Simulation summary

FeI2 (C2/m) by r2SCAN+U+rVV10 -> rms displacement of Fe along the a axis at 298 K 0.124 angstrom, Fe rms displacement from equilibrium along b, ⟨u_b²⟩^(1/2), at 298 K 0.129 angstrom, u_rms of Fe along c at 298 K 0.174 angstrom, rms displacement of I along the a axis at 298 K 0.123 angstrom, I rms displacement from equilibrium along b, ⟨u_b²⟩^(1/2), at 298 K 0.130 angstrom, u_rms of I along c at 298 K 0.152 angstrom
NiCr3S6 (R-3) by DFT-r2SCAN -> u_rms of Ni along c at 298 K 0.096 angstrom, root-mean-square displacement of nickel perpendicular to the c axis at 298 K 0.100 angstrom, u_rms of Cr along c at 298 K 0.087 angstrom, root-mean-square displacement of chromium perpendicular to the c axis at 298 K 0.078 angstrom, u_rms of S along c at 298 K 0.089 angstrom, root-mean-square displacement of sulfur perpendicular to the c axis at 298 K 0.079 angstrom
moganite-type AlPO4 (P2/c) by DFT-r2SCAN -> rms displacement of O along the a axis at 298 K 0.111 angstrom, O rms displacement from equilibrium along b, ⟨u_b²⟩^(1/2), at 298 K 0.116 angstrom, u_rms of O along c at 298 K 0.121 angstrom
RuNiHf2Sb2 (I-42d) by DFT-r2SCAN -> u_rms of Hf along c at 298 K 0.062 angstrom, root-mean-square displacement of hafnium perpendicular to the c axis at 298 K 0.062 angstrom, u_rms of Ni along c at 298 K 0.069 angstrom, root-mean-square displacement of nickel perpendicular to the c axis at 298 K 0.068 angstrom, u_rms of Ru along c at 298 K 0.058 angstrom, root-mean-square displacement of ruthenium perpendicular to the c axis at 298 K 0.058 angstrom
TaErO4 (C2/c) by DFT-r2SCAN -> rms displacement of O along the a axis at 298 K 0.076 angstrom, O rms displacement from equilibrium along b, ⟨u_b²⟩^(1/2), at 298 K 0.074 angstrom, u_rms of O along c at 298 K 0.077 angstrom
Li3CuO3 (P42/mnm) by DFT-r2SCAN -> u_rms of Li along c at 298 K 0.102 angstrom, root-mean-square displacement of lithium perpendicular to the c axis at 298 K 0.130 angstrom, u_rms of Cu along c at 298 K 0.081 angstrom, root-mean-square displacement of copper perpendicular to the c axis at 298 K 0.074 angstrom, u_rms of O along c at 298 K 0.095 angstrom, root-mean-square displacement of oxygen perpendicular to the c axis at 298 K 0.085 angstrom
ordered Mg0.5Zn0.5Se (Cm) by r2SCAN+rVV10 -> rms displacement of Mg along the a axis at 298 K 0.122 angstrom, Mg rms displacement from equilibrium along b, ⟨u_b²⟩^(1/2), at 298 K 0.121 angstrom, u_rms of Mg along c at 298 K 0.119 angstrom, rms displacement of Zn along the a axis at 298 K 0.120 angstrom, Zn rms displacement from equilibrium along b, ⟨u_b²⟩^(1/2), at 298 K 0.119 angstrom, u_rms of Zn along c at 298 K 0.121 angstrom
ordered CdSe0.75S0.25 (Pmn21) by r2SCAN+rVV10 -> rms displacement of S along the a axis at 298 K 0.125 angstrom, S rms displacement from equilibrium along b, ⟨u_b²⟩^(1/2), at 298 K 0.129 angstrom, u_rms of S along c at 298 K 0.132 angstrom
CdK2P2O7 (C2/c) by DFT-r2SCAN -> rms displacement of P along the a axis at 298 K 0.084 angstrom, P rms displacement from equilibrium along b, ⟨u_b²⟩^(1/2), at 298 K 0.083 angstrom, u_rms of P along c at 298 K 0.085 angstrom, rms displacement of O along the a axis at 298 K 0.120 angstrom, O rms displacement from equilibrium along b, ⟨u_b²⟩^(1/2), at 298 K 0.110 angstrom, u_rms of O along c at 298 K 0.117 angstrom
BaSr2Mn2Si4O14 (C2) by r2SCAN+U -> rms displacement of O along the a axis at 298 K 0.093 angstrom, O rms displacement from equilibrium along b, ⟨u_b²⟩^(1/2), at 298 K 0.088 angstrom, u_rms of O along c at 298 K 0.083 angstrom
gamma-PdCl2 (P21/c) by r2SCAN+rVV10 -> rms displacement of Pd along the a axis at 298 K 0.125 angstrom, Pd rms displacement from equilibrium along b, ⟨u_b²⟩^(1/2), at 298 K 0.122 angstrom, u_rms of Pd along c at 298 K 0.084 angstrom, rms displacement of Cl along the a axis at 298 K 0.130 angstrom, Cl rms displacement from equilibrium along b, ⟨u_b²⟩^(1/2), at 298 K 0.163 angstrom, u_rms of Cl along c at 298 K 0.106 angstrom
SiNF (Pmn21) by r2SCAN+rVV10 -> rms displacement of Si along the a axis at 298 K 0.054 angstrom, Si rms displacement from equilibrium along b, ⟨u_b²⟩^(1/2), at 298 K 0.101 angstrom, u_rms of Si along c at 298 K 0.058 angstrom, rms displacement of N along the a axis at 298 K 0.057 angstrom, N rms displacement from equilibrium along b, ⟨u_b²⟩^(1/2), at 298 K 0.116 angstrom, u_rms of N along c at 298 K 0.060 angstrom